Within scalar-relativistic PBE0, the titanium–nickel neutral-atom pair in isolation (lowest-energy state found, zero impact parameter, as a function of c.m. collision energy) (remark: not checked against measurements) is found to have a closest-approach distance at 1 eV of 1.567 Å, a closest-approach distance at 3 eV of 1.470 Å, a closest-approach distance at 10 eV of 1.308 Å, a closest-approach distance at 30 eV of 1.127 Å, a closest-approach distance at 100 eV of 0.904 Å and a closest-approach distance at 300 eV of 0.699 Å.

The reaction H2O(g) → O(surface) + H2(g) on Cu(100) slab, initially bare, with O surface coverage of 15.8 atoms per square nanometre (surface unit cell of 1.01 nm²) was studied in rev-vdW-DF2//r2SCAN+rVV10 (remark: r2SCAN+rVV10 missed its lab check; a rebuilt layer, which a real surface needn't reach; r2SCAN+rVV10's magnetism here may be an artefact), where its avg. reaction energy, zero to current coverage equals 1.00 eV.

He diffusing interstitially in TiSi2 (Fddd) (in the [010] direction, where diffusion is slowest, indexed with a, b, c in order of increasing length) was studied in r2SCAN + harmonic transition-state theory (remark: not checked against measurements; most of the impurity would be trapped at vacancies, so a measured diffusivity would be lower), where its common logarithm of the diffusion constant in m² s⁻¹ at 100 °C equals -9.9, its common logarithm of the diffusion constant in m² s⁻¹ at 400 °C equals -8.6, its common logarithm of the diffusion constant in m² s⁻¹ at 800 °C equals -8.0, its apparent activation energy of the diffusion coefficient at 400 °C equals 0.21 eV and its log10 of the diffusion pre-exponential factor D_0 (m²/s) at 400 °C equals -7.0.

7 atomic planes of B1 TaN(111), Ta-terminated, between MnP-type PtSi(010) electrodes (layers named in order from the bottom, domain matching 1:4:1 in surface cells, strain within 2.9%, close-packed rows offset in azimuth by 15° then 15° relative to the preceding layer) was studied in LAK + Landauer transport (remark: the same calculation in r2SCAN missed its lab check on sharp joins of pure metals; an idealized interface; a layer is distorted or partly rebuilt), where its Sharvin-corrected specific resistance equals 4.01 fΩ m², its R̄ equals 62.3 % and its conductance per area from the Landauer formula equals 0.1553 ×10¹⁵ S/m².

Within r2SCAN, P21/c Hf0.5Zr0.5O2 with 6.25% of the cations replaced by Lu, charge-balanced by O vacancies at 1.56% site concentration (zero stress, one Hf15Zr15Lu2O63 special quasirandom structure (SQS)) (remark: not checked against measurements) is found to have a minimum pseudocubic lattice parameter of 5.153 Å, an intermediate pseudocubic lattice parameter of 5.202 Å and a long-axis lattice parameter of the pseudocubic cell of 5.325 Å.

Within PBEsol ΔSCF on r2SCAN+rVV10 geometries, an Al atom (in C4H10Al; bonded to 2 C, and to 2 O of the surface) of reacted AlEt3 (split into C4H10Al (on O) and C2H5 (on Ga)) on a-InGaZnO4 (6.9 OH/nm²) (adsorbed at a surface density of 0.86 × 10¹⁴ per cm²) (remark: not checked against measurements; one small patch, and a learned potential made the glass; the surface is metastable, as it has a lower form; other products may be lower) is found to have a ΔE_B(Al 2p3/2) vs. gas-phase Al(C2H5)3 (Al bonded to 3 C) of -1.17 eV.

Within r2SCAN+rVV10//rev-vdW-DF2, the elementary step CCHOH* + O* → CCHO* + OH* on Ru(0001) (remark: not checked against measurements) is found to have an energy change of the surface reaction, each species adsorbed on its own of 0.57 eV.

the scandium–rhodium neutral-atom pair in isolation (in the lowest electronic state located) was studied in scalar-relativistic r2SCAN, where its highest occupied orbital eigenvalue ε_H at 0.25 Å equals -7.83 eV, its highest occupied orbital eigenvalue ε_H at 0.3 Å equals -7.13 eV, its highest occupied orbital eigenvalue ε_H at 0.35 Å equals -5.38 eV, its highest occupied orbital eigenvalue ε_H at 0.4 Å equals -5.25 eV, its highest occupied orbital eigenvalue ε_H at 0.45 Å equals -3.24 eV and its highest occupied orbital eigenvalue ε_H at 0.5 Å equals -1.58 eV.

Within r2SCAN+rVV10//rev-vdW-DF2, the elementary step SiCl3* + * → SiCl2* + Cl* on W(110) (remark: the same calculation in rev-vdW-DF2 missed its lab check) is found to have an activation energy (E_a) relative to the adsorbed reactant state of 0.06 eV.

Within ωB97M-V//ωB97X-D3(BJ), the gas-phase dissociation Ni(CO)3(SMe2)⁺ → Ni(CO)2(SMe2) + CO⁺ (remark: not checked against measurements; the double hybrid and the other functionals disagree) is found to have a ΔE_diss(0 K) of 8.36 eV.

Within r2SCAN ΔSCF on r2SCAN+rVV10 geometries, an O atom (bonded to C, and to 3 Mo of the surface) of intact adsorbed EtCOOH on bare Mo(110) surface (adsorbed at a surface density of 0.89 × 10¹⁴ per cm²) (remark: its lab check passed, but had no case like this) is found to have an O 1s binding energy (referenced to the Fermi level, calibrated to one measured line) of 531.76 eV.

SiCl4 adsorbed on a-SiO2 (4.1 OH/nm²) (supercell area 1.45 nm², p_gas = 10 Pa) was studied in transition-state theory on rev-vdW-DF2//r2SCAN+rVV10 (remark: not checked against measurements; one patch of a glass that a learned potential made; the reference surface relaxed to a lower form; the slab has a lower form), where its log₁₀ of the equilibrium fractional surface coverage of the undissociated molecule at 250 °C, reactions excluded equals -7.3.

Within r2SCAN, Ge (Fd-3m) (compressed along the [100] axis, cell otherwise free to relax) is found to have a min. Ge-Ge distance at max. stress (neighbors defined at zero strain) of 2.45 Å and a length of the longest original Ge–Ge bond at the stress maximum of 2.45 Å.

Within ωB97M-V//ωB97X-D3(BJ), the SBr + O⁺ + 2e⁻ channel in the electron ionization of gas-phase SOBr (remark: not checked against measurements; unsure, as CCSD(T) disagrees) is found to have a thermochemical threshold at 0 K of 18.42 eV.

calcium- and tantalum-doped TiO2 anatase (1 Ca and 2 Ta in place of titanium in 8 formula units) (minimum-energy configuration among those examined, symmetry P1, at zero applied stress, ideal anatase axes ordered a ≤ b) was studied in PBEsol (remark: not checked against measurements; includes local shifts around the defects), where its average a-axis polar displacement of titanium atoms equals 0.011 Å, its mean polar displacement Δ_Ti along b equals 0.031 Å and its polar displacement parallel to c averaged over titanium sites equals 0.079 Å.

gaseous SiBrI3 (name: bromotriiodosilane) was studied in binary-encounter-Bethe (BEB) theory on Hartree-Fock orbitals with an ωB97M-V threshold (remark: not checked against measurements), where its rate coefficient for ionization by electron impact (Maxwell–Boltzmann distribution, k_BT_e = 2 eV) equals 8.6e-16 m³/s, its rate coefficient for ionization by electron impact (Maxwell–Boltzmann distribution, k_BT_e = 3 eV) equals 6.8e-15 m³/s, its rate coefficient for ionization by electron impact (Maxwell–Boltzmann distribution, k_BT_e = 5 eV) equals 4e-14 m³/s and its rate coefficient for ionization by electron impact (Maxwell–Boltzmann distribution, k_BT_e = 10 eV) equals 1.8e-13 m³/s.

the gas-phase reaction Si(OiPr)4 + HF → SiF(OiPr)3 + iPrOH was studied in r2SCAN-D4//PBE0-D3(BJ) (remark: not checked against measurements), where its molar enthalpy of reaction, Δ_rH_m, at 298 K equals -34.9 kJ/mol.

Within r2SCAN+rVV10, an α-In2Se3-type monolayer of Ga2S3 (at -2% biaxial strain, uniform polarization reversal at fixed lattice, starting with the fourfold metal below and sixfold above, s is the path length over all atoms) (remark: not checked against measurements) is found to have an energy relative to the start at s = 0.29 Å of 8.2 meV per 5-atom cell, an energy relative to the start at s = 0.57 Å of 28.7 meV per 5-atom cell, an energy relative to the start at s = 0.84 Å of 59.1 meV per 5-atom cell, an energy relative to the start at s = 1.12 Å of 89.9 meV per 5-atom cell, an energy relative to the start at s = 1.39 Å of 112.6 meV per 5-atom cell and an energy relative to the start at s = 1.64 Å of 123.4 meV per 5-atom cell.

Within ωB97M-V//ωB97X-D3(BJ), the gas-phase dissociation CoCl2(PMe3)⁺ → CoCl2 + PMe3⁺ (remark: not checked against measurements) is found to have a ΔE_diss(0 K) of 0.89 eV.

Within RPBE//rev-vdW-DF2, the surface reaction NiCl2* + SiI3* ⟶ NiCl* + SiClI3* on the Si-terminated NiSi2(111) slab (remark: only an estimate, as no saddle converged) is found to have an E_a relative to separately adsorbed reactants of 0.35 eV.

Within PBEsol on r2SCAN geometries, an extra Be atom in amorphous InGaZnO4 (charge +2, mean over cells) (remark: not checked against measurements; a learned potential made the glass; a lower path may be missing) is found to have an E_m for migration 10 Å away from the lowest-energy site of 2.33 eV.

Within HISS, a Si dangling bond (backed by two Ge and one O) with added CH3 near the interface of HfO2/SiO2 on Si0.75Ge0.25(001) strained to Si (0.4 Å deep in Si0.75Ge0.25 from interface 4, the bottom (001) face of Si0.75Ge0.25 in contact with SiO2) (remark: one site in one model; shallow levels aren't counted; a lower structure may be missing) is found to have a defect charge q stable over the whole Si0.75Ge0.25 bandgap of 0.00 e.

Within CCSD(T)//ωB97X-D3(BJ), the gas-phase dissociative ionization e⁻ + GeMe(NH2)2 → GeMe(NH2)⁺ + NH2 + 2 e⁻ (remark: not checked against measurements) is found to have a thermochemical threshold at 0 K of 10.10 eV.

The reaction Si2H6(g) → Si2H5* + H* (dissociative adsorption) at the two atoms of one dimer (bare Si and bare Si) on clean Si(001)-2×1, with one Ga atom in the nearest like top site that isn't bonded to the site (2.36 nm² cell) was studied in transition-state theory on RPBE//r2SCAN+rVV10 (remark: r2SCAN+rVV10 missed its lab check on barriers), where its log10 r (r in s⁻¹ per free site), from the gas phase at 1 Torr and 400 °C equals -1.9, its log10 r (r in s⁻¹ per free site), from the gas phase at 1 Torr and 600 °C equals -1.2, its log10 r (r in s⁻¹ per free site), from the gas phase at 1 Torr and 800 °C equals -0.7 and its log10 r (r in s⁻¹ per free site), from the gas phase at 1 Torr and 1000 °C equals -0.3.